First-principles data

W$_3$Ta$_3$C$_5$ (Cm, monoclinic) by DFT (PBEsol) => atomic volume 11.3 A^3/atom
TaWMo2 (Fm-3m), (110) surface, 6.8 Å film by PW91 => near-Fermi-level density of states (DOS, window half-width ≈ 0.2 eV) 1.092 states/eV per atom
AlB2-type scandium diboride, (11$\bar{2}$0)-oriented surface, 9.4 Å film by PET-OMat-S (machine-learned potential) => specific surface energy 2.85 J m⁻²
Ga$_2$AlInS$_6$ (Cm, monoclinic), (010)-oriented surface, 7.4 Å film by DFT (PBEsol) => mean NN distance 2.278 Å, distance between the top and bottom atomic planes of the slab 6.400 Å, minimum atomic pair distance r$_{min}$ 2.184 Å
Sn$_2$CdPb$_3$Te$_4$Se$_2$ (Cmmm, orthorhombic) by DFT (PBEsol) => near-Fermi-level density of states (DOS, window half-width ≈ 0.4 eV) 0.130 states/eV per atom
FeNi4 (Immm) by MEAM (force field) => K$_0$ 181 GPa
Zr2CSe (R-3m), (11-20) surface, 6.9 Å film by DFT (PBEsol) => mean NN distance 2.358 Å, distance between the top and bottom atomic planes of the slab 5.744 Å, minimum atomic pair distance r$_{min}$ 2.221 Å
MgCdBr$_2$I$_2$ (Pmm2, orthorhombic), tellurium at the iodine position (Te$_{\mathrm{I}}$) (next to 2 Cd), 1 in 8 by PBE+D3(BJ) => substitution energy 1.93 eV
Ir$_3$LaB$_2$ (P6/mmm, hexagonal) by DFT (r2SCAN) => near-Fermi-level density of states (DOS, window half-width ≈ 0.4 eV) 0.351 states/eV per atom
NbTaC$_2$ (P$\bar{6}$m2, hexagonal), (11$\bar{2}$0)-oriented surface, 7.6 Å film by PET-OMAD-S (machine-learned potential) => specific surface energy 2.54 J m⁻²
CuAuSb$_2$ (P$\bar{3}$m1, trigonal), (10$\bar{1}$0)-oriented surface, 11.1 Å film by PBEsol+D3 => work function φ 4.32 eV
BiSbTe$_3$ (R3m, rhombohedral), 2D form, 1 layer by optB86b-vdW (remark: doubtful: it includes the strain energy of another functional's geometry) => enthalpy of formation -0.10 eV/atom
B2 TiRu (Pm$\bar{3}$m, cubic), (110)-oriented surface, 8.6 Å film by DFT (r2SCAN) => mean NN distance 2.593 Å, distance between the top and bottom atomic planes of the slab 6.507 Å, minimum atomic pair distance r$_{min}$ 2.528 Å
MgHgSe2 (P3m1), Sb substituting for Se (next to 1 Hg and 3 Mg), 5.56% Sb by AM05 (remark: doubtful: the moment doesn't fit the electron count, so bands are partly filled on this k-mesh) => cell spin magnetic moment 0.756 μ_B, largest on-site spin moment 0.333 μ_B
Zn$_4$CdO$_5$ (Cm, monoclinic), neutral oxygen vacancy (V$_{\mathrm{O}}$) (site 4 of 5), 30-atom cell, from the pure elements by MACE-MPA-0 (machine-learned potential) => defect formation enthalpy ΔH$_f$ 4.32 eV
IrLaP (I4$_1$md, tetragonal), (110)-oriented surface, 4.4 Å film by DFT (r2SCAN) => specific surface energy 1.12 J m⁻²